We ran r²SCAN on r²SCAN+rVV10 geometries on a surface Ti atom (bonded to 5 O, and to Cl of the adsorbate; 1.5 Å below the adsorbate-free surface's top heavy atom) beside the adsorbed product of the step O-H* + TiCl4 → O-TiCl3* + HCl on hydroxylated anatase TiO2(001) slab with 4.7 terminally bound OH per nm² of surface (coverage 0.78 per nm²) (remark: the real surface's full reconstruction is left out; the product may have lower forms) and found that its Bader atomic charge q(Ti) in the electronic ground state is 2.31 e.